Simulation summary

We ran r2SCAN shifted to the HSE06 gap on Ba3LaIrO6 (R-3c) and found that its lowest photon energy with direct absorption coefficient α_dir ≥ 1 μm⁻¹ is 3.14 eV, its calculated optical absorption onset relative to E_g is 0.22 eV, its lowest photon energy with direct absorption coefficient α_dir ≥ 10 μm⁻¹ is 3.77 eV, its 589 nm absorption coefficient due to k-conserving transitions is 0.00 per μm and its ideal solar cell efficiency for a 0.5 μm thick absorber with direct absorption only is 2.9 %. When CdHClF2 (P21/m) is calculated with r2SCAN+rVV10 shifted to the HSE06 gap, the lowest photon energy with direct absorption coefficient α_dir ≥ 1 μm⁻¹ is 4.36 eV, the calculated optical absorption onset relative to E_g is 0.29 eV, the lowest photon energy with direct absorption coefficient α_dir ≥ 10 μm⁻¹ is 5.55 eV, the 589 nm absorption coefficient due to k-conserving transitions is 0.00 per μm and the ideal solar cell efficiency for a 0.5 μm thick absorber with direct absorption only is 0.0 %. We ran r2SCAN shifted to the HSE06 gap on CsZn4(BO3)(PO4)2 (P21/m) and found that its lowest photon energy with direct absorption coefficient α_dir ≥ 1 μm⁻¹ is 6.25 eV, its calculated optical absorption onset relative to E_g is 0.78 eV, its lowest photon energy with direct absorption coefficient α_dir ≥ 10 μm⁻¹ is 6.98 eV, its 589 nm absorption coefficient due to k-conserving transitions is 0.00 per μm and its ideal solar cell efficiency for a 0.5 μm thick absorber with direct absorption only is 0.0 %. We ran r2SCAN+rVV10 shifted to the HSE06 gap on GdDyS2Br2 (Pmm2) (remark: 4f levels left out) and found that its lowest photon energy with direct absorption coefficient α_dir ≥ 1 μm⁻¹ is 3.91 eV, its calculated optical absorption onset relative to E_g is 0.14 eV, its lowest photon energy with direct absorption coefficient α_dir ≥ 10 μm⁻¹ is 4.20 eV, its 589 nm absorption coefficient due to k-conserving transitions is 0.00 per μm and its ideal solar cell efficiency for a 0.5 μm thick absorber with direct absorption only is 0.1 %. We ran r2SCAN shifted to the HSE06 gap on SrB2S4 (P21/c) and found that its lowest photon energy with direct absorption coefficient α_dir ≥ 1 μm⁻¹ is 4.06 eV, its calculated optical absorption onset relative to E_g is 0.24 eV, its lowest photon energy with direct absorption coefficient α_dir ≥ 10 μm⁻¹ is 4.67 eV, its 589 nm absorption coefficient due to k-conserving transitions is 0.00 per μm and its ideal solar cell efficiency for a 0.5 μm thick absorber with direct absorption only is 0.1 %. When NaIn2NpCl6 (C2/m) is calculated with r2SCAN+rVV10 shifted to the HSE06 gap, the lowest photon energy with direct absorption coefficient α_dir ≥ 1 μm⁻¹ is 3.75 eV, the calculated optical absorption onset relative to E_g is 0.84 eV, the lowest photon energy with direct absorption coefficient α_dir ≥ 10 μm⁻¹ is 4.93 eV, the 589 nm absorption coefficient due to k-conserving transitions is 0.00 per μm and the ideal solar cell efficiency for a 0.5 μm thick absorber with direct absorption only is 1.1 %. We ran r2SCAN shifted to the HSE06 gap on Cs2Pd(CO3)2 (C2/m) and found that its lowest photon energy with direct absorption coefficient α_dir ≥ 1 μm⁻¹ is 3.76 eV, its calculated optical absorption onset relative to E_g is 1.01 eV, its lowest photon energy with direct absorption coefficient α_dir ≥ 10 μm⁻¹ is 5.05 eV, its 589 nm absorption coefficient due to k-conserving transitions is 0.00 per μm and its ideal solar cell efficiency for a 0.5 μm thick absorber with direct absorption only is 1.4 %. We ran r2SCAN+U+rVV10 shifted to the HSE06 gap on MnO2 (R-3m) and found that its lowest photon energy with direct absorption coefficient α_dir ≥ 1 μm⁻¹ is 3.64 eV, its calculated optical absorption onset relative to E_g is 0.23 eV, its lowest photon energy with direct absorption coefficient α_dir ≥ 10 μm⁻¹ is 3.83 eV, its 589 nm absorption coefficient due to k-conserving transitions is 0.00 per μm and its ideal solar cell efficiency for a 0.5 μm thick absorber with direct absorption only is 0.7 %. When CsTaV2O8 (P21/m) is calculated with r2SCAN shifted to the HSE06 gap, the lowest photon energy with direct absorption coefficient α_dir ≥ 1 μm⁻¹ is 4.35 eV, the calculated optical absorption onset relative to E_g is 0.13 eV, the lowest photon energy with direct absorption coefficient α_dir ≥ 10 μm⁻¹ is 4.65 eV, the 589 nm absorption coefficient due to k-conserving transitions is 0.00 per μm and the ideal solar cell efficiency for a 0.5 μm thick absorber with direct absorption only is 0.0 %. We ran r2SCAN shifted to the HSE06 gap on RbAsF6 (R-3m) and found that its lowest photon energy with direct absorption coefficient α_dir ≥ 1 μm⁻¹ is 8.89 eV, its calculated optical absorption onset relative to E_g is 0.71 eV, its lowest photon energy with direct absorption coefficient α_dir ≥ 10 μm⁻¹ is 9.16 eV, its 589 nm absorption coefficient due to k-conserving transitions is 0.00 per μm and its ideal solar cell efficiency for a 0.5 μm thick absorber with direct absorption only is 0.0 %. We ran r2SCAN+U shifted to the HSE06 gap on II-Ni4Nb2O9 and found that its lowest photon energy with direct absorption coefficient α_dir ≥ 1 μm⁻¹ is 4.03 eV, its calculated optical absorption onset relative to E_g is 0.12 eV, its lowest photon energy with direct absorption coefficient α_dir ≥ 10 μm⁻¹ is 4.54 eV, its 589 nm absorption coefficient due to k-conserving transitions is 0.00 per μm and its ideal solar cell efficiency for a 0.5 μm thick absorber with direct absorption only is 0.0 %. We ran r2SCAN shifted to the HSE06 gap on Li3SbS3 (Pna21) and found that its lowest photon energy with direct absorption coefficient α_dir ≥ 1 μm⁻¹ is 3.28 eV, its calculated optical absorption onset relative to E_g is 0.15 eV, its lowest photon energy with direct absorption coefficient α_dir ≥ 10 μm⁻¹ is 3.43 eV, its 589 nm absorption coefficient due to k-conserving transitions is 0.00 per μm and its ideal solar cell efficiency for a 0.5 μm thick absorber with direct absorption only is 2.3 %. When InOF (Pmmn) is calculated with r2SCAN+rVV10 shifted to the HSE06 gap, the lowest photon energy with direct absorption coefficient α_dir ≥ 1 μm⁻¹ is 3.44 eV, the calculated optical absorption onset relative to E_g is 0.31 eV, the lowest photon energy with direct absorption coefficient α_dir ≥ 10 μm⁻¹ is 4.75 eV, the 589 nm absorption coefficient due to k-conserving transitions is 0.00 per μm and the ideal solar cell efficiency for a 0.5 μm thick absorber with direct absorption only is 1.3 %. We ran r2SCAN+rVV10 shifted to the HSE06 gap on C6H24N4O8 (P-1) and found that its lowest photon energy with direct absorption coefficient α_dir ≥ 1 μm⁻¹ is 6.25 eV, its calculated optical absorption onset relative to E_g is 0.07 eV, its lowest photon energy with direct absorption coefficient α_dir ≥ 10 μm⁻¹ is 8.29 eV, its 589 nm absorption coefficient due to k-conserving transitions is 0.00 per μm and its ideal solar cell efficiency for a 0.5 μm thick absorber with direct absorption only is 0.0 %. We ran r2SCAN shifted to the HSE06 gap on CaTi2SnO6 (Amm2) and found that its lowest photon energy with direct absorption coefficient α_dir ≥ 1 μm⁻¹ is 3.16 eV, its calculated optical absorption onset relative to E_g is 0.28 eV, its lowest photon energy with direct absorption coefficient α_dir ≥ 10 μm⁻¹ is 3.92 eV, its 589 nm absorption coefficient due to k-conserving transitions is 0.00 per μm and its ideal solar cell efficiency for a 0.5 μm thick absorber with direct absorption only is 3.4 %. When C6H18I6N2Pb (P21/c) is calculated with r2SCAN+rVV10 shifted to the HSE06 gap, the lowest photon energy with direct absorption coefficient α_dir ≥ 1 μm⁻¹ is 2.89 eV, the calculated optical absorption onset relative to E_g is 0.03 eV, the lowest photon energy with direct absorption coefficient α_dir ≥ 10 μm⁻¹ is 3.42 eV, the 589 nm absorption coefficient due to k-conserving transitions is 0.00 per μm and the ideal solar cell efficiency for a 0.5 μm thick absorber with direct absorption only is 5.8 %. When Cs2MgBe2S4 (C2/m) is calculated with r2SCAN shifted to the HSE06 gap, the lowest photon energy with direct absorption coefficient α_dir ≥ 1 μm⁻¹ is 4.38 eV, the calculated optical absorption onset relative to E_g is 0.58 eV, the lowest photon energy with direct absorption coefficient α_dir ≥ 10 μm⁻¹ is 4.84 eV, the 589 nm absorption coefficient due to k-conserving transitions is 0.00 per μm and the ideal solar cell efficiency for a 0.5 μm thick absorber with direct absorption only is 0.0 %. We ran r2SCAN shifted to the HSE06 gap on SrPtV2O8 (P-3m1) and found that its lowest photon energy with direct absorption coefficient α_dir ≥ 1 μm⁻¹ is 3.58 eV, its calculated optical absorption onset relative to E_g is 0.16 eV, its lowest photon energy with direct absorption coefficient α_dir ≥ 10 μm⁻¹ is 3.58 eV, its 589 nm absorption coefficient due to k-conserving transitions is 0.00 per μm and its ideal solar cell efficiency for a 0.5 μm thick absorber with direct absorption only is 0.9 %. When Bi3O3(AsO4) (R3m) is calculated with r2SCAN shifted to the HSE06 gap+SOC, the lowest photon energy with direct absorption coefficient α_dir ≥ 1 μm⁻¹ is 3.16 eV, the calculated optical absorption onset relative to E_g is 0.09 eV, the lowest photon energy with direct absorption coefficient α_dir ≥ 10 μm⁻¹ is 3.77 eV, the 589 nm absorption coefficient due to k-conserving transitions is 0.00 per μm and the ideal solar cell efficiency for a 0.5 μm thick absorber with direct absorption only is 2.8 %. We ran r2SCAN shifted to the HSE06 gap on KSc2F7 (Cmmm) and found that its lowest photon energy with direct absorption coefficient α_dir ≥ 1 μm⁻¹ is 9.01 eV, its calculated optical absorption onset relative to E_g is 0.67 eV, its lowest photon energy with direct absorption coefficient α_dir ≥ 10 μm⁻¹ is 9.15 eV, its 589 nm absorption coefficient due to k-conserving transitions is 0.00 per μm and its ideal solar cell efficiency for a 0.5 μm thick absorber with direct absorption only is 0.0 %. When KRhO2 (P63/mmc) is calculated with r2SCAN shifted to the HSE06 gap, the lowest photon energy with direct absorption coefficient α_dir ≥ 1 μm⁻¹ is 3.58 eV, the calculated optical absorption onset relative to E_g is 0.35 eV, the lowest photon energy with direct absorption coefficient α_dir ≥ 10 μm⁻¹ is 3.74 eV, the 589 nm absorption coefficient due to k-conserving transitions is 0.00 per μm and the ideal solar cell efficiency for a 0.5 μm thick absorber with direct absorption only is 0.9 %. When Pb2CuNpO6 (C2/m) is calculated with r2SCAN shifted to the HSE06 gap, the lowest photon energy with direct absorption coefficient α_dir ≥ 1 μm⁻¹ is 3.25 eV, the calculated optical absorption onset relative to E_g is 0.37 eV, the lowest photon energy with direct absorption coefficient α_dir ≥ 10 μm⁻¹ is 3.76 eV, the 589 nm absorption coefficient due to k-conserving transitions is 0.00 per μm and the ideal solar cell efficiency for a 0.5 μm thick absorber with direct absorption only is 2.2 %. We ran r2SCAN+rVV10 shifted to the HSE06 gap on Li3Tl2Br5 (C2/m) and found that its lowest photon energy with direct absorption coefficient α_dir ≥ 1 μm⁻¹ is 4.29 eV, its calculated optical absorption onset relative to E_g is 0.40 eV, its lowest photon energy with direct absorption coefficient α_dir ≥ 10 μm⁻¹ is 4.69 eV, its 589 nm absorption coefficient due to k-conserving transitions is 0.00 per μm and its ideal solar cell efficiency for a 0.5 μm thick absorber with direct absorption only is 0.0 %. We ran r2SCAN+rVV10 shifted to the HSE06 gap on C17H14NOP (P-1) and found that its lowest photon energy with direct absorption coefficient α_dir ≥ 1 μm⁻¹ is 3.74 eV, its calculated optical absorption onset relative to E_g is 0.11 eV, its lowest photon energy with direct absorption coefficient α_dir ≥ 10 μm⁻¹ is 3.79 eV, its 589 nm absorption coefficient due to k-conserving transitions is 0.00 per μm and its ideal solar cell efficiency for a 0.5 μm thick absorber with direct absorption only is 0.4 %.